Simulation summary

(101̄1)-oriented rhombohedral Ba₄TiRu₃O₁₂ surface (R3̄m), terminated by Ti over Ba
functional: r2SCAN
work function: 3.1 eV

trigonal RbMgAsI₆ (P312), electron self-trapping
functional: r2SCAN+rVV10
energy gain upon self-trapping: 0.84 eV
trap level below the conduction band edge: 1.87 eV
distortion energy E_dist: 1.03 eV

(110)-oriented tetragonal Li₂EuGeS₄ surface (I4̄2m), terminated by half a layer of Li over S, from the bulk band edges
functional: HSE06
ionisation energy: 4.9 eV

2H-SiC (P63mc), interstitial Si
functional: r2SCAN with HSE06 band edges
unpaired electron count at charge +4: 0.00
unpaired electron count at charge +3: 1
unpaired electron count at charge +2: 0.00
unpaired electron count at charge 0: 0.00

(213̄4)-oriented rhombohedral Gd₃ScO₆ surface (R3̄), terminated by GdO over GdO and O, from the bulk band edges
functional: r2SCAN
electron affinity χ: 0.6 eV

cubic BaZrO₃ (Pm3̄m), interstitial barium diffusion, ion charge: 2, path: the easiest that leads in all three directions
functional: r2SCAN on a learned potential's paths
activation energy for migration in all three dimensions: 1.41 eV

tetragonal AgInGeTe₄ (I4̄), Sb_Ge
functional: r2SCAN+rVV10 with HSE06 band edges
remark: further charges may be stable
emission bandwidth at room temperature for hole capture by a center of charge 0: 0.21 eV

hexagonal MnPtGa, dilute Zr dopant
functional: r2SCAN
remark: it replaces Mn; with a chemical potential of -0.53 eV for the replaced atom
solution energy relative to the elemental solute: -1.27 eV

alpha-quartz SiO₂, Hᵢ
functional: HSE06
metastable transition level ε(+1/0) measured from the VBM: 5.57 eV
metastable donor ionization energy (+1/0): 2.21 eV
metastable acceptor ionization energy (0/-1): 4.68 eV
metastable transition level ε(0/-1) measured down from the CBM: 3.11 eV

orthorhombic K₂TiO₃ (Cmcm), Nb_Ti
functional: r2SCAN with HSE06 band edges
remark: further charges may be stable
unpaired electron count at charge +1: 0.00
unpaired electron count at charge 0: 1

alpha-SnO, Na_Sn-Na_Sn
functional: r2SCAN
pairing energy ((Na_Sn–Na_Sn) (q = -2) from Na_Sn (q = -1) + Na_Sn (q = -1), energy released on pairing): -0.17 eV

SrGe₀.₂₅Mo₀.₇₅O₃ (P4/mmm), randomly substituted solid solution
functional: r2SCAN+U
mean absolute spin magnetic moment within Mo atomic spheres: 1.02 μB

(100)-oriented monoclinic Cs₄PbO₃ surface (P2₁), terminated by Cs over Cs and O, from the bulk band edges
functional: r2SCAN+rVV10
electron affinity χ: -0.4 eV

(010)-oriented monoclinic LiLa₂SbO₆ surface (P2₁/c), terminated by O over O, from the bulk band edges
functional: HSE06
electron affinity χ: 1.4 eV

rhombohedral Cs₂HgHfCl₆ (R3̄m)
functional: r2SCAN+rVV10
nearest-neighbour Hf–Cl distance: 2.45 Å
nearest-neighbour Hg–Cl distance: 3.57 Å
nearest-neighbour Cs–Cl distance: 3.60 Å

AsSe2 (C2), Sb on Se's site, site 4c at 0.03 0.28 0.93
functional: r2SCAN+rVV10 with HSE06 band edges
zero-phonon line (ZPL) for electron capture at q = 0: 1.08 eV
reorganisation energy λ for electron capture by a centre of charge 0: 0.38 eV
average phonon energy for electron capture in charge state 0: 15 meV
lower bound on the Huang–Rhys factor S for electron capture in charge state 0: 25.6
classical NMP barrier (e⁻ capture, initial charge state 0): 0.33 eV
free-to-bound emission peak (radiative electron capture, initial q = 0): 0.70 eV